Computed values

| formula | space group | system | functional | result | measured |
|---|---|---|---|---|---|
| Pb2HfTiO6 | I4mm | - | HSE06 | calculated least direct gap 3.87 eV | - |
| molybdenite (molybdenum disulphide) | P63/mmc | - | r2SCAN+rVV10 | binding energy of a hydrogen-like donor 72.2 meV; orbital radius of a hydrogen-like donor 9.1 Å; static permittivity that screens a point charge 11.1 | - |
| alpha-silicon nitride | - | Sc_Si defect | the study of a defect (r2SCAN, along one configuration coordinate) | width of the defect's emission band at half its height, at 300 K 0.60 eV; defect's Huang-Rhys factor 7.5 | - |
| LaPdTl | P-62m | - | r2SCAN | shear modulus 26 GPa; Young's modulus 70 GPa | - |
| PrBi7Zr6O24 | P1 | - | r2SCAN | formation energy -2.58 eV/atom | - |
| Co4Ir3 | Immm | single titanium impurity atom | r2SCAN | heat of solution of Ti -2.34 eV; heat of solution of Ti at saturation 0.93 eV; change of volume by one atom of Ti 5.6 Å³ | - |
| Nb2BeSi | P21/m | - | r2SCAN | density 6.47 g/cm³; energy above competing phases 131 meV/atom; cohesive energy 5.84 eV/atom; states at Fermi level 0.28 per eV per atom | - |
| β-germanium(IV) nitride | - | nonmagnetic calculation | r2SCAN | formation energy -0.16 eV/atom | Ge3N4 (phase not stated): formation enthalpy = -15.7 kcal/mol (298 K) |
| magnesium manganese silicate (MgMnSiO4) | Pnma | - | r2SCAN+U | density 3.68 g/cm³; energy above competing phases -5 meV/atom | - |
| ZrNi2ZnAl4 | I4/mmm | - | r2SCAN | net magnetic moment 0.00 μB/atom | - |
| HfZr4N | C2/c | - | r2SCAN | formation energy -0.67 eV/atom | - |
| AlAsO4 | P3121 | - | r2SCAN0 | formation energy -2.23 eV/atom | formation enthalpy = -1431.1 kJ/mol (298.15 K) |
| PbSn(BO3)2 | R-3 | - | r2SCAN, of the electrons alone, at long wavelengths | refractive index 1.923; birefringence 0.088 | - |
| Sc23WSe24S24 | P1 | - | r2SCAN | bulk modulus 59 GPa | - |
| Sr2NiTeO6 | P21/c | - | r2SCAN+U | shear modulus 61 GPa; Young's modulus 159 GPa | - |
| Sr7Zr8Sn(BO3)16 | R-3 | - | r2SCAN0 | net magnetic moment 0.00 μB/atom | - |